- TiNbGe2Si2 [C2]: PBEsol (remark: without LO-TO splitting) highest-frequency Γ mode without LO–TO splitting 378 1/cm